crystal  case  theory  remark  result
amorphous In-Zn oxide (In:Zn = 1:2)  Zn atom (bonded to 5 O; 2.35 Å from the defect) at interstitial H (charge +1; as a hydroxyl; nearest metals Zn at 2.4 Å, Zn at 2.5 Å, Zn at 2.5 Å, In at 2.6 Å and Zn at 2.6 Å)  LAK on r²SCAN geometries  such values missed their lab check; a learned potential made the glass; the sign means little, as η is near 1  quadrupole coupling C_Q of ⁶⁷Zn -22.4 MHz
amorphous In-Zn-O with In:Zn = 1:5  Zn atom (bonded to 4 O; to 5 O without the defect; 3.40 Å from the defect) at interstitial H (charge -1; as H on metal; nearest metals Zn at 1.6 Å, Zn at 1.8 Å, Zn at 2.2 Å, Zn at 3.3 Å and Zn at 3.3 Å)  r²SCAN  such values missed their lab check; a learned potential made the glass; usually not the lowest form at this charge; includes a lasting rearrangement of the glass  quadrupole coupling C_Q of ⁶⁷Zn -18.2 MHz; field-gradient asymmetry η 0.64
amorphous In-Zn oxide (In:Zn = 1:3)  Zn atom (bonded to 4 O; 2.61 Å from the defect) at interstitial H (charge -1; as a hydroxyl; nearest metals Zn at 2.5 Å, Zn at 2.6 Å, Zn at 2.7 Å, Zn at 2.7 Å and In at 2.9 Å)  LAK on r²SCAN geometries  such values missed their lab check; a learned potential made the glass; it may ionize in a larger cell; metals trap two of the electrons, and in HSE06 such forms are almost never as stable as charge +1; includes a lasting rearrangement of the glass  quadrupole coupling C_Q of ⁶⁷Zn 28.4 MHz
amorphous In-Zn-O with In:Zn = 5:1  Zn atom (bonded to 5 O; to 4 O without the defect; 2.69 Å from the defect) at an O vacancy with one H 2.8 Å away (charge -1; as H on metal; the missing O was bonded to 2 In and 1 Zn; the metals nearest to the vacant site are In at 1.8 Å, Zn at 1.9 Å, In at 2.5 Å, Zn at 2.7 Å and In at 3.6 Å)  r²SCAN  such values missed their lab check; a learned potential made the glass; it may ionize in a larger cell; metals trap two of the electrons, and in HSE06 such forms are almost never as stable as charge +1  quadrupole coupling C_Q of ⁶⁷Zn -15.0 MHz; field-gradient asymmetry η 0.62
amorphous In-Zn-O with In:Zn = 1:1  Zn atom (bonded to 4 O; 3.91 Å from the defect) at interstitial H (charge -1; as H on metal; nearest metals Zn at 1.6 Å, In at 2.0 Å, In at 2.7 Å, Zn at 2.7 Å and Zn at 2.8 Å)  r²SCAN  such values missed their lab check; a learned potential made the glass; usually not the lowest form at this charge; includes a lasting rearrangement of the glass  quadrupole coupling C_Q of ⁶⁷Zn -21.6 MHz; field-gradient asymmetry η 0.63
amorphous In-Ga-Zn oxide (In:Ga:Zn = 1:2:1)  Zn atom (bonded to 4 O; to 5 O without the defect; 2.64 Å from the defect) at an O vacancy (charge +2; the missing O was bonded to 2 In, 1 Ga and 1 Zn; nearest metals Ga at 2.1 Å, In at 2.3 Å, Zn at 2.6 Å, In at 3.1 Å and Zn at 3.3 Å)  HSE06 on r²SCAN geometries  such values missed their lab check; a learned potential made the glass; the sign means little, as η is near 1  quadrupole coupling C_Q of ⁶⁷Zn -26.8 MHz
In-Ga-Zn oxide (amorphous, 1:3:6 metal atomic ratio)  Zn atom (bonded to 4 O; 3.19 Å from the defect) at interstitial H (charge -1; as H on metal; nearest metals Zn at 1.6 Å, Zn at 1.7 Å, Zn at 2.9 Å, Zn at 3.1 Å and Zn at 3.2 Å)  r²SCAN  such values missed their lab check; a learned potential made the glass; usually not the lowest form at this charge; includes a lasting rearrangement of the glass; the sign means little, as η is near 1  quadrupole coupling C_Q of ⁶⁷Zn -17.4 MHz; field-gradient asymmetry η 0.91
amorphous Ga-Zn-O with Ga:Zn = 2:1  Zn atom (bonded to 4 O; 3.74 Å from the defect) at an O vacancy holding two H (charge 0; as two H on metals; the missing O was bonded to 2 Ga and 2 Zn; nearest metals Zn at 1.7 Å, Ga at 2.0 Å, Ga at 2.2 Å, Zn at 2.4 Å and Zn at 3.5 Å)  r²SCAN  such values missed their lab check; a learned potential made the glass; the sign means little, as η is near 1  quadrupole coupling C_Q of ⁶⁷Zn 17.0 MHz; field-gradient asymmetry η 0.90
In-Ga-Zn oxide (amorphous, 3:1:1 metal atomic ratio)  Zn atom (bonded to 4 O; 2.40 Å from the defect) at interstitial H (charge +1; as a hydroxyl; nearest metals Zn at 2.4 Å, In at 2.6 Å, In at 2.7 Å, In at 2.8 Å and In at 3.4 Å)  LAK on r²SCAN geometries  such values missed their lab check; a learned potential made the glass; the sign means little, as η is near 1  quadrupole coupling C_Q of ⁶⁷Zn -13.2 MHz
amorphous Ga-Zn-O with Ga:Zn = 1:5  Zn atom (neighbours O at 1.87, 1.93 and 1.96 Å; nearest metal Zn at 2.72 Å; 2.69 Å from the defect) at an O vacancy (charge +2; the missing O was bonded to 4 Zn; nearest metals Zn at 2.1 Å, Zn at 2.6 Å, Zn at 2.7 Å, Zn at 2.8 Å and Zn at 3.4 Å)  r²SCAN  such values missed their lab check; a learned potential made the glass  quadrupole coupling C_Q of ⁶⁷Zn 49.6 MHz; field-gradient asymmetry η 0.53
amorphous In-Ga-Zn oxide (In:Ga:Zn = 2:1:3)  Zn atom (bonded to 4 O at 1.93 to 2.00 Å), defect-free, quenched sample 6  LAK on r²SCAN geometries  such values missed their lab check; a learned potential made the glass  quadrupole coupling C_Q of ⁶⁷Zn -20.1 MHz
amorphous Ga-Zn-O with Ga:Zn = 1:1  Zn atom (bonded to 4 O at 1.91 to 2.11 Å) (the higher in coupling of 2 such), defect-free, quenched sample 7  LAK on r²SCAN geometries  such values missed their lab check; a learned potential made the glass  quadrupole coupling C_Q of ⁶⁷Zn 38.5 MHz